rhombohedral Sc5Nb3Fe6Be9Al (R3m, no. 160) / GGA-PBEsol (remark: the magnetic order is undecided) / maximum magnetic moment on an individual atom 0.42 Bohr magnetons / net magnetization 0.00 T / magnitude of the spin polarisation P at the Fermi energy 0.00 % / E(lowest non-FM order) − E(FM) -1 meV per magnetic atom
tetragonal FeP3N6 (I-42d, no. 122) / r2SCAN+rVV10 / maximum magnetic moment on an individual atom 3.70 Bohr magnetons / net magnetization 0.00 T / E(lowest non-FM order) − E(FM) -15.9 meV per magnetic atom